DFT results

Sc<sub>4</sub>PbTe<sub>3</sub> in Pm-3m; GAM; K<sub>0</sub>: 53 GPa